DFT results

Compound  Symmetry  Method  Plasma frequency [eV]  Rms Fermi velocity [×10⁵ m/s]  Resistivity times mean free path [×10⁻¹⁶ Ω m²]  Lowest plasma frequency [eV]  Highest plasma frequency [eV]  Resistivity times mean free path along best axis [×10⁻¹⁶ Ω m²]
LaAu4Al  Cmmm  r2SCAN  5.45  7.48  13.0  4.68  6.12  10.9
Y6PtSe4  Cmcm  r2SCAN  2.24  3.54  36.8  1.96  2.61  28.1
Ba3RhAu  P2_1/m  r2SCAN  2.06  3.78  47.0  1.49  2.30  39.0
Ca3Cu3Ag  C2/m  r2SCAN  3.87  5.16  18.6  3.33  4.42  15.9
La5IrGa2  Pbam  r2SCAN  1.93  2.24  31.6  1.86  1.99  30.1
ScHf3Ir12  P4/mmm  r2SCAN  5.44  4.45  8.39  5.01  5.64  7.81
Mn2BrCl4  Fdd2  r2SCAN+U+rVV10  0.93  2.28  136  0.41  1.46  58.5
BaAg2ZnIn  Imm2  r2SCAN  4.81  6.92  15.8  3.70  5.53  12.1
YAg5Al7  Imm2  r2SCAN  4.60  7.56  18.5  4.08  5.12  15.5
Ca2CuSi  P2_1/m  r2SCAN  2.48  3.64  31.4  1.45  3.32  19.3
Hf6RhSe2  P-62m  r2SCAN  3.57  4.38  17.3  1.71  5.70  6.85
CrFe2Rh2  C2/c  r2SCAN  3.23  2.92  16.2  2.98  3.56  13.7
Ni8Ga2B  Immm  r2SCAN  3.26  2.80  14.3  2.78  3.97  9.52
NiRu2  Cmcm  r2SCAN  4.40  2.84  8.00  3.79  5.25  5.60
AgInSn3  C2/m  r2SCAN  5.94  9.11  13.4  5.51  6.58  11.5
Eu3Ga8  Immm  r2SCAN  3.22  3.95  22.3  1.75  3.87  17.0